Computed values

a learned potential, quasi-harmonic to first order, on a structure that the potential relaxed and DFT didn't predicts that Y2Rh3AuHg2 [Pmmm] has a thermal expansion along c at 300 K by a learned potential of 8.3 10⁻⁶/K.
a learned potential, quasi-harmonic to first order, on a structure that the potential relaxed and DFT didn't predicts that MgIr2Zn5 [P4/mmm] has a thermal expansion along c at 300 K by a learned potential of 16.3 10⁻⁶/K.